First-principles data

| Crystal | Theory | Energy change from the start [eV] |
|---|---|---|
| Si(001) + 1 B + 4 P + 1 H (structure 149515) | PBEsol | 0.42 |